| crystal | system | functional | remark | result |
|---|---|---|---|---|
| an isolated pair of neutral Mo and Hg atoms | lowest electronic state found, head-on collision, by centre-of-mass energy | scalar-relativistic ωB97M-V | not checked against measurements | distance of closest approach (at 1000 eV) 0.738 Å; distance of closest approach (at 3000 eV) 0.539 Å |
| an isolated pair of neutral In and I atoms | lowest electronic state found, head-on collision, by centre-of-mass energy | scalar-relativistic PBE0 | not checked against measurements | distance of closest approach (at 1000 eV) 0.735 Å; distance of closest approach (at 3000 eV) 0.530 Å |
| an isolated pair of neutral Si and Os atoms | lowest electronic state found, head-on collision, by centre-of-mass energy | scalar-relativistic PBE0 | not checked against measurements; lacks spin-orbit coupling, which matters here | distance of closest approach (at 1 eV) 1.656 Å; distance of closest approach (at 3 eV) 1.601 Å; distance of closest approach (at 10 eV) 1.470 Å; distance of closest approach (at 30 eV) 1.282 Å; distance of closest approach (at 100 eV) 1.030 Å |
| an isolated pair of neutral Rb and Ru atoms | lowest electronic state found, head-on collision, by centre-of-mass energy | scalar-relativistic ωB97M-V | not checked against measurements | distance of closest approach (at 1 eV) 2.003 Å; distance of closest approach (at 3 eV) 1.847 Å; distance of closest approach (at 10 eV) 1.635 Å; distance of closest approach (at 30 eV) 1.410 Å; distance of closest approach (at 100 eV) 1.140 Å; distance of closest approach (at 300 eV) 0.905 Å |
| an isolated pair of neutral Ca and Fe atoms | lowest electronic state found, head-on collision, by centre-of-mass energy | scalar-relativistic MP2 | not checked against measurements | distance of closest approach (at 100 eV) 0.889 Å; distance of closest approach (at 300 eV) 0.691 Å; distance of closest approach (at 1000 eV) 0.4987 Å; distance of closest approach (at 3000 eV) 0.333 Å |
| pair of neutral Sb and Ba atoms in vacuum | lowest electronic state found, head-on collision, by centre-of-mass energy | scalar-relativistic Hartree-Fock | not checked against measurements | distance of closest approach (at 3 eV) 2.352 Å; distance of closest approach (at 10 eV) 2.017 Å; distance of closest approach (at 30 eV) 1.686 Å; distance of closest approach (at 100 eV) 1.329 Å; distance of closest approach (at 300 eV) 1.028 Å; distance of closest approach (at 1000 eV) 0.751 Å |
| an isolated pair of neutral Ag and Bi atoms | lowest electronic state found, head-on collision, by centre-of-mass energy | scalar-relativistic r2SCAN | not checked against measurements; lacks spin-orbit coupling, which matters here | distance of closest approach (at 1 eV) 2.089 Å; distance of closest approach (at 3 eV) 1.978 Å; distance of closest approach (at 10 eV) 1.780 Å; distance of closest approach (at 30 eV) 1.553 Å; distance of closest approach (at 100 eV) 1.281 Å |
| pair of neutral Se and Pd atoms in vacuum | lowest electronic state found, head-on collision, by centre-of-mass energy | scalar-relativistic CCSD(T) | not checked against measurements | distance of closest approach (at 1 eV) 1.774 Å; distance of closest approach (at 3 eV) 1.699 Å; distance of closest approach (at 10 eV) 1.550 Å; distance of closest approach (at 30 eV) 1.355 Å; distance of closest approach (at 100 eV) 1.114 Å; distance of closest approach (at 300 eV) 0.888 Å |
| an isolated pair of neutral Ba atoms | lowest electronic state found, head-on collision, by centre-of-mass energy | scalar-relativistic LDA | not checked against measurements | distance of closest approach (at 1 eV) 2.604 Å; distance of closest approach (at 3 eV) 2.356 Å; distance of closest approach (at 10 eV) 2.045 Å; distance of closest approach (at 30 eV) 1.730 Å; distance of closest approach (at 100 eV) 1.368 Å; distance of closest approach (at 300 eV) 1.037 Å |
| pair of neutral Be and Ru atoms in vacuum | lowest electronic state found, head-on collision, by centre-of-mass energy | scalar-relativistic PBE0 | not checked against measurements | distance of closest approach (at 1000 eV) 0.3546 Å; distance of closest approach (at 3000 eV) 0.2156 Å |
| pair of neutral He and Cs atoms in vacuum | lowest electronic state found, head-on collision, by centre-of-mass energy | scalar-relativistic CCSD(T) | not checked against measurements; a point of its curve is missing | distance of closest approach (at 3000 eV) 0.1701 Å |
| pair of neutral Pd and Bi atoms in vacuum | lowest electronic state found, head-on collision, by centre-of-mass energy | scalar-relativistic CCSD(T) | not checked against measurements; lacks spin-orbit coupling, which matters here | distance of closest approach (at 1 eV) 2.029 Å; distance of closest approach (at 3 eV) 1.926 Å; distance of closest approach (at 10 eV) 1.753 Å; distance of closest approach (at 30 eV) 1.540 Å; distance of closest approach (at 100 eV) 1.275 Å |
| pair of neutral Mn and Sr atoms in vacuum | lowest electronic state found, head-on collision, by centre-of-mass energy | scalar-relativistic PBE0 | not checked against measurements | distance of closest approach (at 1 eV) 2.508 Å; distance of closest approach (at 3 eV) 1.948 Å; distance of closest approach (at 10 eV) 1.564 Å; distance of closest approach (at 30 eV) 1.296 Å; distance of closest approach (at 100 eV) 1.027 Å; distance of closest approach (at 300 eV) 0.804 Å |
| an isolated pair of neutral Cu and Cd atoms | lowest electronic state found, head-on collision, by centre-of-mass energy | scalar-relativistic CCSD(T) | not checked against measurements | distance of closest approach (at 1 eV) 1.997 Å; distance of closest approach (at 3 eV) 1.835 Å; distance of closest approach (at 10 eV) 1.602 Å; distance of closest approach (at 30 eV) 1.366 Å; distance of closest approach (at 100 eV) 1.101 Å; distance of closest approach (at 300 eV) 0.854 Å |
| pair of neutral O and Mo atoms in vacuum | lowest electronic state found, head-on collision, by centre-of-mass energy | scalar-relativistic MP2 | not checked against measurements | distance of closest approach (at 1 eV) 1.287 Å; distance of closest approach (at 3 eV) 1.252 Å; distance of closest approach (at 10 eV) 1.162 Å; distance of closest approach (at 30 eV) 1.020 Å; distance of closest approach (at 100 eV) 0.826 Å; distance of closest approach (at 300 eV) 0.643 Å |
| an isolated pair of neutral V and Sb atoms | lowest electronic state found, head-on collision, by centre-of-mass energy | scalar-relativistic r2SCAN | not checked against measurements | distance of closest approach (at 300 eV) 0.855 Å; distance of closest approach (at 1000 eV) 0.610 Å; distance of closest approach (at 3000 eV) 0.4278 Å |